First-principles data

compound	system	functional	remark	result
gas-phase reaction Co(CO)3(NO) → Co(CO)2(NO) + CO	-	RPBE//PBE0-D3(BJ)	the same calculation in ωB97M-V missed its lab check	reaction enthalpy at 298 K 142.3 kJ/mol
gas-phase reaction Zr(NHMe)4 → ZrH(NHMe)3 + HN=CH2	-	ωB97M(2)//PBE0-D3(BJ)	not checked against measurements	reaction enthalpy at 298 K 201.3 kJ/mol
gas-phase oxidative addition of H2O to RhCl(PF3)2 to form RhH(OH)Cl(PF3)2	-	CCSD(T)//ωB97X-D3(BJ)	the same calculation in ωB97M-V missed its lab check on transition metals' reaction enthalpies; a species has a lower, rearranged form	reaction enthalpy at 298 K 20.7 kJ/mol
the gas-phase reaction CH3OH → HCHO + H2	-	optB88-vdW//PBE0-D3(BJ)	not checked against measurements	reaction enthalpy at 298 K 75.7 kJ/mol
gas-phase reaction Pt(CH$_2$CHCH$_2$)$_2$ + HCl → Pt(CH$_2$CHCH$_2$)Cl + CH$_3$CHCH$_2$	-	ωB97M-V//ωB97X-D3(BJ)	this method missed its lab check on transition metals' reaction enthalpies	reaction enthalpy at 298 K -17.9 kJ/mol; Gibbs energy of reaction at 100 °C and 1 bar -38.2 kJ/mol; Gibbs energy of reaction at 200 °C and 1 bar -43.0 kJ/mol; Gibbs energy of reaction at 300 °C and 1 bar -47.4 kJ/mol; Gibbs energy of reaction at 400 °C and 1 bar -51.6 kJ/mol
gas-phase ligand exchange Ir(acac)(CO)2 + AlI3 → IrI(CO)2 + Al(acac)I2	acac: acetylacetonate	ωB97M-V//ωB97X-D3(BJ)	not checked against measurements	reaction enthalpy at 298 K -72.6 kJ/mol; Gibbs energy of reaction at 100 °C and 1 bar -81.0 kJ/mol; Gibbs energy of reaction at 200 °C and 1 bar -83.1 kJ/mol; Gibbs energy of reaction at 300 °C and 1 bar -85.2 kJ/mol; Gibbs energy of reaction at 400 °C and 1 bar -87.2 kJ/mol
gas-phase reaction AlH(CH3)2 → Al(CH2)(CH3) + H2	-	RPBE//PBE0-D3(BJ)	not checked against measurements	reaction enthalpy at 298 K 244.5 kJ/mol
gas-phase reaction SiBrCl3 → SiBrCl2 + Cl	-	PBE0-D3(BJ)	not checked against measurements	reaction enthalpy at 298 K 437.6 kJ/mol; reaction entropy at 298 K and 1 bar 151 J/(mol K)
the gas-phase reaction Ru(EtCp)Me(CO)2 + NH3 → Ru(EtCp)(NH2)(CO)2 + CH4	-	PBE0-D3(BJ)	not checked against measurements	reaction enthalpy at 298 K 12.8 kJ/mol; reaction entropy at 298 K and 1 bar -3 J/(mol K)
ScBr$_3$ + SiH$_2$Cl$_2$ → ScBr$_2$Cl + SiH$_2$BrCl (gas-phase ligand exchange)	-	ωB97M-V//ωB97X-D3(BJ)	not checked against measurements	reaction enthalpy at 298 K 5.5 kJ/mol; Gibbs energy of reaction at 100 °C and 1 bar -1.0 kJ/mol; Gibbs energy of reaction at 200 °C and 1 bar -2.8 kJ/mol; Gibbs energy of reaction at 300 °C and 1 bar -4.7 kJ/mol; Gibbs energy of reaction at 400 °C and 1 bar -6.6 kJ/mol
gas-phase reaction MoCp2H2 + H2 → MoCpH3 + CpH	-	ωB97M(2)//PBE0-D3(BJ)	not checked against measurements; far from the other functionals; a ground state's spin is unsure	reaction enthalpy at 298 K 367.2 kJ/mol
gas-phase reaction Hf(nPr)4 → HfH(nPr)3 + propene	-	ωB97M(2)//PBE0-D3(BJ)	not checked against measurements	reaction enthalpy at 298 K 122.3 kJ/mol
gas-phase reaction Pd(dmap)2 + H2O → Pd(OH)(dmap) + Hdmap	dmap: 1-dimethylamino-2-propoxo	PBE0-D3(BJ)	not checked against measurements	reaction enthalpy at 298 K 165.5 kJ/mol; reaction entropy at 298 K and 1 bar 73 J/(mol K)
homogeneous gas reaction Al(CH$_3$)$_2$Cl + SiF$_2$ → Al(SiClF$_2$)(CH$_3$)$_2$ (bond insertion)	-	ωB97M-V//ωB97X-D3(BJ)	-	reaction enthalpy at 298 K -50.3 kJ/mol; Gibbs energy of reaction at 100 °C and 1 bar 8.7 kJ/mol; Gibbs energy of reaction at 200 °C and 1 bar 25.4 kJ/mol; Gibbs energy of reaction at 300 °C and 1 bar 41.9 kJ/mol; Gibbs energy of reaction at 400 °C and 1 bar 58.4 kJ/mol
BCl$_3$ + SiH$_2$Cl$_2$ → BHCl$_2$ + SiHCl$_3$ (gas-phase ligand exchange)	-	PW6B95-D3(BJ)//ωB97X-D3(BJ)	not checked against measurements	reaction enthalpy at 298 K -20.4 kJ/mol
gas-phase reaction Al(CH3CH(CH2)CH3)2(CH3) → Al(CH3CH(CH2)CH3)(CH3)2 + CH3CHCH2	-	PBE0-D3(BJ)	not checked against measurements	reaction enthalpy at 298 K 88.5 kJ/mol; reaction entropy at 298 K and 1 bar 195 J/(mol K)
gas-phase reaction RhH(CO)$_4$ + HI → RhI(CO)$_4$ + H$_2$	-	PW6B95-D3(BJ)//ωB97X-D3(BJ)	the same calculation in ωB97M-V missed its lab check on transition metals' reaction enthalpies	reaction enthalpy at 298 K -44.9 kJ/mol
the gas-phase reaction CoCp(CO)2 → Co(CO)2 + Cp	-	rev-vdW-DF2//PBE0-D3(BJ)	not checked against measurements	reaction enthalpy at 298 K 378.2 kJ/mol
gas-phase reaction cyclo[C(CH(CH3)2)CH2CH2CH(CH3)CH2CH] → cyclo[C(C(CH2)(CH3))CH2CH2CH(CH3)CH2CH] + H2	-	CCSD(T)//PBE0-D3(BJ)	not checked against measurements	reaction enthalpy at 298 K 107.8 kJ/mol
the gas-phase reaction Mo(OMe)5 → MoH(OMe)4 + HCHO	-	CCSD(T)//PBE0-D3(BJ)	not checked against measurements	reaction enthalpy at 298 K 191.9 kJ/mol
gas-phase reaction Sc(Me-amd)3 → Sc(CH3NC(CH2)NCH3)(Me-amd) + HMe-amd	HMe-amd: N,N'-dimethylacetamidine, Me-amd: N,N'-dimethylacetamidinate	ωB97M-V//PBE0-D3(BJ)	not checked against measurements	reaction enthalpy at 298 K 272.9 kJ/mol
the gas-phase ligand exchange ScCl3 + SiH3N(CH3)2 → Sc(N(CH3)2)Cl2 + SiH3Cl	-	ωB97M-V//ωB97X-D3(BJ)	not checked against measurements	reaction enthalpy at 298 K 39.2 kJ/mol; Gibbs energy of reaction at 100 °C and 1 bar 42.2 kJ/mol; Gibbs energy of reaction at 200 °C and 1 bar 43.3 kJ/mol; Gibbs energy of reaction at 300 °C and 1 bar 44.4 kJ/mol; Gibbs energy of reaction at 400 °C and 1 bar 45.6 kJ/mol
the gas-phase silylation Rh(CH2CHCH2)3 + SiH2Cl2 → Rh(CH2CHCH2)2(SiHCl2) + CH3CHCH2	-	ωB97M-V//ωB97X-D3(BJ)	not checked against measurements	reaction enthalpy at 298 K -82.5 kJ/mol; Gibbs energy of reaction at 100 °C and 1 bar -89.2 kJ/mol; Gibbs energy of reaction at 200 °C and 1 bar -90.4 kJ/mol; Gibbs energy of reaction at 300 °C and 1 bar -91.4 kJ/mol; Gibbs energy of reaction at 400 °C and 1 bar -92.3 kJ/mol
gas-phase reaction SiH3(NSi2H6) + HF → SiH3F + disilazane	NSi2H6: disilylamido	ωB97M(2)//PBE0-D3(BJ)	not checked against measurements	reaction enthalpy at 298 K -64.9 kJ/mol
gas-phase ligand exchange Cu(Me-amd) + SiH2Cl2 → CuCl + SiH2ClN(C(CH3)(NCH3))(CH3)	Me-amd: N,N'-dimethylacetamidinate	PBE0-D3(BJ)//ωB97X-D3(BJ)	not checked against measurements	reaction enthalpy at 298 K -65.7 kJ/mol
gas-phase reaction cyclo[C(CH3)(SiH3)CHCHCHCH] → cyclo[C(SiH3)CHCHCHCH] + CH3	-	r²SCAN+rVV10//PBE0-D3(BJ)	not checked against measurements	reaction enthalpy at 298 K 272.3 kJ/mol
gas-phase reaction NbO(NMe2)3 → Nb(O)H(NMe2)2 + MeN=CH2	-	ωB97M-V//PBE0-D3(BJ)	not checked against measurements	reaction enthalpy at 298 K 179.6 kJ/mol; Gibbs energy of reaction at 298 K and 1 bar 127 kJ/mol; Gibbs energy of reaction at 500 K and 1 bar 89 kJ/mol; Gibbs energy of reaction at 700 K and 1 bar 52 kJ/mol
gas-phase reaction Al(CH2CHCH2)I2 → AlI2 + CH2CHCH2	-	optB88-vdW//PBE0-D3(BJ)	not checked against measurements	reaction enthalpy at 298 K 232.6 kJ/mol
gas-phase reaction GaH2(OtBu) → GaH2(OH) + Me2C=CH2	-	PBE0-D3(BJ)	not checked against measurements	reaction enthalpy at 298 K 61.6 kJ/mol; reaction entropy at 298 K and 1 bar 173 J/(mol K)
gas-phase reaction Pt(MeCp)Me3 + H2O → Pt(MeCp)Me2(OH) + CH4	-	CCSD(T)//PBE0-D3(BJ)	not checked against measurements	reaction enthalpy at 298 K 34.4 kJ/mol
gas-phase reaction MoF6 + H2O → MoF5(OH) + HF	-	ωB97M(2)//PBE0-D3(BJ)	not checked against measurements	reaction enthalpy at 298 K 13.8 kJ/mol
formation of Mo(NH$_2$O)(OH)I$_2$ from MoO$_2$I$_2$ and NH$_3$ via gas-phase addition	-	PBE0-D3(BJ)//ωB97X-D3(BJ)	not checked against measurements	reaction enthalpy at 298 K 166.0 kJ/mol